First-principles data

Compound, Symmetry, Case, Theory, Remark, Result
diamond cubic Si, "Fd3̄m, no. 227", "germanium-sulfur pair (Ge_Si–S_Si), charge +1, spin 1/2, about C3v symmetry, nucleus: Si with 4 Si at 2.35 to 2.36 Å, 3.87 Å from the atom with the most spin, mean of 6 alike", HSE, -, spin-up minus spin-down electron count in the atom's Voronoi cell 0.006 electrons; s-projected spin magnetization within the atom's PAW sphere 0.001 electrons; spin-up minus spin-down p occupation in the atom's PAW sphere 0.001 electrons
added oxygen atom in amorphous TiB₂, -, "in one cell, at the most stable site, with nearby atoms B 1.47, Ti 1.96, Ti 1.97, Ti 2.04 Å away", r²SCAN, a learned potential made the glass, oxygen vibrational wavenumber in the fixed host (lowest of three modes) 469 cm^-1; middle of the three O normal-mode frequencies in a rigid host 576 cm^-1; oxygen vibrational wavenumber in the fixed host (highest of three modes) 673 cm^-1
clean AlAs(001)-c(4×4)β, -, "reaction PH3(g) → PH2* + H* (dissociative adsorption) at the two atoms of one dimer (bare As and bare As), dimer in the middle of its block, 1.28 nm² surface cell", rev-vdW-DF2//r2SCAN+rVV10, r2SCAN+rVV10 missed its lab check on barriers; other bonds change too, reverse barrier 0.52 eV
reaction Ta(NH3)Cp(CO)* → Ta(NH2)Cp(CO)* + H* on N-terminated ε-TaN(10-11), -, -, harmonic transition-state theory on rev-vdW-DF2, "this method missed its lab check on barriers; the barrier may be too low, as DFT didn't follow the whole path", decadic logarithm of the forward rate coefficient in s⁻¹ at 200 °C 4.1
In-Zn-O in the amorphous phase (In:Zn at. ratio 5:1), -, "In atom (bonded to 5 O; to 6 O without the defect; 2.96 Å from the defect) at an O vacancy (charge +2; the missing O was bonded to 4 In; nearest metals In at 1.8 Å, In at 2.4 Å, In at 2.9 Å, In at 3.0 Å and Zn at 3.2 Å)", r²SCAN, "such values missed their lab check, which had only other elements; a learned potential made the glass", C_Q (e²qQ/h) of ¹¹⁵In 163 MHz; asymmetry parameter η of the electric field gradient tensor 0.81
4H-SiC, P63mc, "Ti on Si's site next to interstitial C, in its lowest form at each charge", r²SCAN, not checked against measurements, "lowest principal value of the defect elastic dipole, q = -1, Fermi energy at the valence-band maximum (expansion positive) 13.2 eV; median eigenvalue of Pij for q = -1 and EF = Ev (positive = lattice expansion) 19.3 eV; largest eigenvalue of the defect force-dipole tensor at charge -1, with the Fermi level at the valence band edge (positive when the defect expands the lattice) 41.3 eV"
gas-phase dissociative electron attachment e⁻ + AlMe2(iPr-amd) → AlMe2 + iPr-amd⁻, -, "iPr-amd: N,N'-diisopropylacetamidinato", PBE0-D3(BJ)//ωB97X-D3(BJ), not checked against measurements, thermochemical threshold Eth(0 K) 3.29 eV
TiB₂, "P6/mmm, no. 191", V_Ti–Cl complex, PBEsol on rescaled r2SCAN geometries, not checked against measurements, log10 of the vacancy-to-host-atom ratio at which half of the chlorine is trapped at 100 °C -96.8; log10 of the vacancy-to-host-atom ratio at which half of the chlorine is trapped at 400 °C -54.3; log10 of the vacancy-to-host-atom ratio at which half of the chlorine is trapped at 800 °C -34.6
P substituting for Ni at the coincidence interface of Si-terminated NiSi2(111) with O-terminated α-quartz SiO2(0001), -, "areal solute density 1/0.88 nm⁻², commensurate 7:4 surface cells, θ = 19.1°, ε(SiO₂) = 2.4%, 2.4%", RPBE, "not checked against measurements; an idealized interface, with no sites tried inside the SiO2; the partner has distorted; may depend strongly on the coverage; the solute relaxes over 1 Å off that site", "minimum segregation energy over all sites, relative to a substitutional site in bulk NiSi₂ (negative if bound) -1.91 eV"
the aqueous cleavage of the Ga-N bond of Ga(OH)2(H2O)-NHGa(OH)2(H2O) (a cluster model of GaN) by oxalic acid, -, "3 further explicit waters, etchant at 1 mol/L, a path on which the metal first binds the new group", ωB97M-V/SMD//B3LYP-D4, "this method missed its lab check; rough, as its top isn't a saddle; the metal has fewer neighbors than in many solids, so may react far more easily than its film; the metal may hold too few waters; ωB97M-V's barriers on metals are below measured ones; forms with a further bridge, which can be much lower, were left out", "Gibbs energy of activation at 25 °C taken as the largest increase from the reactants or any preceding minimum 77.1 kJ/mol; log₁₀(k_TST/s⁻¹) per bond (25 °C, [etchant] = 1 M) -0.7"
Ga-Zn-O in the amorphous phase (Ga:Zn at. ratio 2:1), -, "Ga atom (neighbours O at 1.88, 1.89 and 1.98 Å; H at 1.55 Å; nearest metal Ga at 3.02 Å; 1.55 Å from the defect) at interstitial H (charge -1; as H on metal; nearest metals Ga at 1.6 Å, Ga at 3.3 Å, Ga at 3.4 Å, Ga at 3.5 Å and Ga at 3.5 Å)", LAK ΔSCF on r2SCAN geometries, "not checked against measurements; a learned potential made the glass; usually not the lowest form at this charge; without the cell's charged background, about 0.2 eV higher per unit of positive charge", Ga 2p BE shift vs. mean Ga BE of the defect-free film 0.13 eV
the third intermediate in the aqueous cleavage of the Si-O bond of Si(NH2)3-OSiH3 (a cluster model of silicon oxynitride) by two HF, -, "3 further explicit waters, etchant at 1 mol/L, its parts already together, associative path; at this point: adduct", ωB97M-V/SMD//B3LYP-D4, -, WBI of the Si–O bond to the leaving group 0.56; intrinsic atomic orbital (IAO) charge on the Si center 1.83 e; net atomic charge of the leaving O from IAO population analysis -1.02 e